Computed values

DFT (r2SCAN) gives monoclinic ordered Hf<sub>0.25</sub>Zr<sub>0.25</sub>Ti<sub>0.5</sub>O<sub>2</sub> [#8] (ε<sub>biax</sub> = -0.8% in the (001) plane) a longest Zr bond length in the first coordination shell of 2.141 Å and an ε<sub>⊥</sub> (normal to the (001) plane) of 0.773 %. DFT (r2SCAN) gives orthorhombic CoZrGe [#62] a longest Zr bond length in the first coordination shell of 3.490 Å. r²SCAN+rVV10 predicts that monoclinic Ge<sub>2</sub>ZrF<sub>8</sub> [#12] (uniaxial strain ∥ [010]: +1%) has a longest Zr bond length in the first coordination shell of 2.037 Å and a mean strain normal to the load axis of -0.117 %. DFT (r2SCAN) predicts that Zr3TiCo4Ge4 [Pm] (+2.4% uniaxial strain along [100]) has a longest Zr bond length in the first coordination shell of 3.456 Å and a mean strain normal to the load axis of -0.598 %. r²SCAN+D3(BJ) predicts that triclinic SnZrHf<sub>2</sub>S<sub>8</sub> [#1] (1.5 GPa) has a longest Zr bond length in the first coordination shell of 2.615 Å and a (V − V<sub>0</sub>)/V<sub>0</sub> of -4.161 %. DFT (r2SCAN) predicts that Zr8Zn4InGa3 [Immm] has a longest Zr bond length in the first coordination shell of 3.171 Å. DFT (r2SCAN) predicts that orthorhombic ordered Hf<sub>0.75</sub>Zr<sub>0.25</sub>O<sub>2</sub> [#38] (ε<sub>biax</sub> = +2% in the (001) plane) has a longest Zr bond length in the first coordination shell of 2.091 Å and an ε<sub>⊥</sub> (normal to the (001) plane) of -0.785 %. DFT (r2SCAN) gives monoclinic Co<sub>2</sub>Zr<sub>8</sub>N [#12] (uniaxial strain ∥ [010]: +1.2%) a longest Zr bond length in the first coordination shell of 2.608 Å and a mean strain normal to the load axis of -0.360 %. DFT (r2SCAN) gives monoclinic ZrHfB [#10] (ε<sub>biax</sub> = -0.8% in the (001) plane) a longest Zr bond length in the first coordination shell of 3.273 Å and an ε<sub>⊥</sub> (normal to the (001) plane) of 0.445 %. DFT (r2SCAN) gives Zr3Ga4 [Immm] (-1% biaxial strain in the (001) plane) a longest Zr bond length in the first coordination shell of 3.235 Å and an ε<sub>⊥</sub> (normal to the (001) plane) of 0.477 %. DFT (r2SCAN) predicts that orthorhombic Ga<sub>2</sub>Pt<sub>4</sub>ZrMg [#38] (ε<sub>biax</sub> = +2% in the (001) plane) has a longest Zr bond length in the first coordination shell of 2.927 Å and an ε<sub>⊥</sub> (normal to the (001) plane) of -2.506 %. r²SCAN+rVV10 gives orthorhombic Mo<sub>2</sub>TaZrS<sub>8</sub> [#25] (ε<sub>biax</sub> = -1% in the (010) plane) a longest Zr bond length in the first coordination shell of 2.583 Å and an ε<sub>⊥</sub> (normal to the (010) plane) of 0.290 %. DFT (r2SCAN) predicts that orthorhombic Al<sub>3</sub>Au<sub>3</sub>Zr<sub>2</sub>Sc [#38] (ε<sub>biax</sub> = -1% in the (001) plane) has a longest Zr bond length in the first coordination shell of 3.589 Å and an ε<sub>⊥</sub> (normal to the (001) plane) of 0.900 %. DFT (r2SCAN) gives monoclinic ordered Hf<sub>0.25</sub>Zr<sub>0.25</sub>Ti<sub>0.5</sub>Si<sub>2</sub> [#6] (ε<sub>biax</sub> = +0.8% in the (100) plane) a longest Zr bond length in the first coordination shell of 2.894 Å and an ε<sub>⊥</sub> (normal to the (100) plane) of -0.465 %. r²SCAN+D3(BJ) predicts that orthorhombic zirconium triselenide (ZrSe<sub>3</sub>) [#63] (1 GPa) has a longest Zr bond length in the first coordination shell of 2.858 Å and a (V − V<sub>0</sub>)/V<sub>0</sub> of -2.635 %. r²SCAN+D3(BJ) predicts that ZrTiTe4 [P2/m] (+1.2% biaxial strain in the (100) plane) has a longest Zr bond length in the first coordination shell of 2.891 Å and an ε<sub>⊥</sub> (normal to the (100) plane) of -0.619 %.